- bare Mo(110), surface Mo atom (bonded to H and 10 Mo, and to O of the adsorbate; 0.1 Å above the adsorbate-free surface's top heavy atom) beside reacted MeOH (split into CH3O (on Mo) and H (on Mo)), coverage 0.89 per nm²: r2SCAN ΔSCF on r2SCAN+rVV10 geometries (remark: other products may be lower) core-level Mo 3d5/2 binding energy (from the Fermi level, calibrated to one measured line) 227.92 eV, core-level Mo 3d5/2 binding-energy shift (relative to the substrate's own line) 0.02 eV, initial-state part of the Mo 3d5/2 shift (relative to the substrate's own line) 0.17 eV, final-state (screening) part of the Mo 3d5/2 shift (relative to the substrate's own line) -0.15 eV